Calculated properties

When a rearranged form of amorphous SiO2 with F, after adsorbing 5.5 HF per nm² (1.45 nm² cell) is calculated with rev-vdW-DF2//r2SCAN+rVV10 (remark: a rebuilt layer, which a real surface needn't reach; one patch of a glass that a learned potential made), the shift of the vacuum level from the unmodified surface (against the potential deep in the slab) is -0.19 eV.
We ran r2SCAN+rVV10 on initially bare (110)-oriented InP after a surface uptake of 8.2 × 10¹⁴ HF/cm² (1.47 nm² cell) (remark: a rebuilt layer, which a real surface needn't reach; this method missed its lab check on level shifts) and found that its shift of the vacuum level from the unmodified surface (against the potential deep in the slab) is 0.28 eV.
We ran HSE06//r2SCAN+rVV10 on hydroxylated wurtzite ZnO(0001) with 5.6 bridging OH per nm², after replacing 0.9 OH per nm² by Cl (1.08 nm² cell) (remark: a rebuilt layer, which a real surface needn't reach; the polar slab has an unscreened field) and found that its shift of the vacuum level from the unmodified surface (against the potential deep in the slab) is 0.79 eV.
We ran r2SCAN+rVV10 on hydroxylated bixbyite Y2O3(111) (3.1 bridging OH/nm²) after adsorption of 0.5 HF/nm² (1.94 nm² cell) and found that its shift of the vacuum level from the unmodified surface (against the potential deep in the slab) is 0.06 eV.
We ran rev-vdW-DF2//r2SCAN+rVV10 on initially pristine α-Al2O3(0001) with HF adsorbed at 7.3 nm⁻² (1.37 nm² cell) (remark: a rebuilt layer, which a real surface needn't reach) and found that its shift of the vacuum level from the unmodified surface (against the potential deep in the slab) is 1.38 eV.
We ran RPBE//r2SCAN+rVV10 on initially bare (100)-oriented MgO after a surface uptake of 2.8 × 10¹⁴ HBr/cm² (1.41 nm² cell) (remark: a rebuilt layer, which a real surface needn't reach) and found that its shift of the vacuum level from the unmodified surface (against the potential deep in the slab) is 1.88 eV.
When initially clean GaAs(110) after adsorption of 11.8 Cl atoms per nm² (1.35 nm² cell) is calculated with r2SCAN+rVV10 (remark: a rebuilt layer, which a real surface needn't reach; this method missed its lab check on level shifts), the shift of the vacuum level from the unmodified surface (against the potential deep in the slab) is 1.28 eV.
When initially adsorbate-free monoclinic HfO2(001) (restructured, HBr uptake of 5.7 molecules nm⁻²) (1.05 nm² cell) is calculated with RPBE//r2SCAN+rVV10 (remark: a rebuilt layer, which a real surface needn't reach), the shift of the vacuum level from the unmodified surface (against the potential deep in the slab) is 0.12 eV.
When initially bare anatase TiO2(101), after adsorbing 3.4 HF per nm² (1.16 nm² cell) is calculated with HSE06//r2SCAN+rVV10 (remark: a rebuilt layer, which a real surface needn't reach), the shift of the vacuum level from the unmodified surface (against the potential deep in the slab) is 0.21 eV.
We ran HSE06//r2SCAN+rVV10 on hydroxylated bixbyite In2O3(111) [3.4 bridging OH nm⁻², 3.4 OH nm⁻² → Br] (1.78 nm² cell) and found that its shift of the vacuum level from the unmodified surface (against the potential deep in the slab) is 1.65 eV.
When the reconstructed hydroxylated (0001) surface of hexagonal La2O3 with 10.0 of its OH groups per nm² replaced by chlorine (1.20 nm² cell) is calculated with r2SCAN+rVV10 (remark: a rebuilt layer, which a real surface needn't reach), the shift of the vacuum level from the unmodified surface (against the potential deep in the slab) is 2.05 eV.
When H/Ge(100), coverage 1.6 H nm⁻², adsorbed on the clean p(2×2) buckled-dimer reconstruction (1.28 nm² cell) is calculated with HSE06//r2SCAN+rVV10 (remark: r2SCAN+rVV10 missed its lab check on level shifts), the shift of the vacuum level from the unmodified surface (against the potential deep in the slab) is -0.02 eV.
When F/Si(100), coverage 3.4 F nm⁻², adsorbed on the clean p(2×2) buckled-dimer reconstruction (1.18 nm² cell) is calculated with HSE06//r2SCAN+rVV10 (remark: r2SCAN+rVV10 missed its lab check on level shifts), the shift of the vacuum level from the unmodified surface (against the potential deep in the slab) is 0.66 eV.
We ran rev-vdW-DF2//r2SCAN+rVV10 on AlN(10-10), with one NH2 on each top Al and one H on each top N, after replacing 6.5 NH2 per nm² by Cl (0.93 nm² cell) and found that its shift of the vacuum level from the unmodified surface (against the potential deep in the slab) is 2.36 eV.
We ran r2SCAN+rVV10 on originally adsorbate-free β-Si3N4(10-10) with 1.5 × 10¹⁴ N atoms/cm² each replaced by 3 Cl (1.32 nm² cell) (remark: a rebuilt layer, which a real surface needn't reach) and found that its shift of the vacuum level from the unmodified surface (against the potential deep in the slab) is -0.08 eV.
We ran RPBE//r2SCAN+rVV10 on monolayer MoS2, after adsorbing 1.4 H per nm² (1.40 nm² cell) and found that its shift of the vacuum level from the unmodified surface (against the potential deep in the slab) is -0.30 eV.
When SnO2(110) (rutile, initially clean) following 1:2 O-to-Cl exchange of 7.0 O/nm² (1.29 nm² cell) is calculated with r2SCAN+rVV10 (remark: a rebuilt layer, which a real surface needn't reach; sensitive to the slab's thickness), the shift of the vacuum level from the unmodified surface (against the potential deep in the slab) is 0.68 eV.
When 4H-SiC(0001), with one H on each top Si atom, after adsorbing 6.1 H per nm² (0.98 nm² cell) is calculated with HSE06//r2SCAN+rVV10 (remark: a rebuilt layer, which a real surface needn't reach; on the hexagonally stacked one of this polytype's two terraces; r2SCAN+rVV10 missed its lab check on level shifts), the shift of the vacuum level from the unmodified surface (against the potential deep in the slab) is -0.24 eV.
When the 2×1-reconstructed Si0.5Ge0.5(100) surface, one Cl per dimer atom, after 0.8 Cl per square nanometre are replaced by F (1.23 nm² cell) is calculated with rev-vdW-DF2//r2SCAN+rVV10 (remark: one random arrangement of the alloy; r2SCAN+rVV10 missed its lab check on level shifts), the shift of the vacuum level from the unmodified surface (against the potential deep in the slab) is 0.07 eV.
When initially bare m-ZrO2(-111) at an oxygen replacement density of 1.5 nm⁻², with 2 Cl taking the place of each O (1.33 nm² cell) is calculated with rev-vdW-DF2//r2SCAN+rVV10, the shift of the vacuum level from the unmodified surface (against the potential deep in the slab) is 0.62 eV.
We ran rev-vdW-DF2//r2SCAN+rVV10 on amorphous InGaZnO4 with 1.7 oxygen atoms per nm² of its clean surface exchanged for fluorine at 2 F per O (1.16 nm² cell) (remark: one patch of a glass that a learned potential made) and found that its shift of the vacuum level from the unmodified surface (against the potential deep in the slab) is 0.20 eV.
When the (0001) surface of GaN, three quarters of its topmost gallium atoms capped by OH and the remainder by H2O, following adsorption of 3.8 HCl per square nanometer (1.05 nm² cell) is calculated with HSE06//r2SCAN+rVV10 (remark: a rebuilt layer, which a real surface needn't reach; the polar slab has an unscreened field; the starting surface has a lower form), the shift of the vacuum level from the unmodified surface (against the potential deep in the slab) is 1.60 eV.
We ran rev-vdW-DF2//r2SCAN+rVV10 on a reconstructed, initially bare β-Ga2O3(010) surface with 0.7 HF/nm² adsorbed (1.37 nm² cell) (remark: a rebuilt layer, which a real surface needn't reach) and found that its shift of the vacuum level from the unmodified surface (against the potential deep in the slab) is -0.27 eV.
When initially bare α-MoO3(010), after replacing 7.0 O per nm² by 2 F each (1.29 nm² cell) is calculated with r2SCAN+rVV10 (remark: a rebuilt layer, which a real surface needn't reach; the slab may be too thin), the shift of the vacuum level from the unmodified surface (against the potential deep in the slab) is -1.80 eV.